Computed values

When the initial uptake of bis(cyclopentadienyl)dimethylhafnium after the inhibitor 3-hexyne (100 Pa; a layer with a one-molecule gap in each cell wherever it stays) on bare W(110) against amorphous Si3N4 having 4.3 NH2 and 4.3 NH sites per nm² (P_prec = 10 Pa) is calculated with transition-state theory on rev-vdW-DF2//r2SCAN+rVV10 (no better than guessing on published processes) (remark: this method missed its lab check on sticking probabilities; first steps on ideal surfaces, not a film's selectivity; one patch of a glass that a learned potential made; the limits are for a further step that takes 1 s or no time; the slab has a lower form; this approach missed its lab check on selectivity; uptake on W(110) is rough), the lower limit of log10 of the uptake-rate ratio W(110)/Si3N4 at 350 °C is -17.3 and the upper limit of the common logarithm of the uptake rate on W(110) divided by that on Si3N4, 350 °C is -15.2.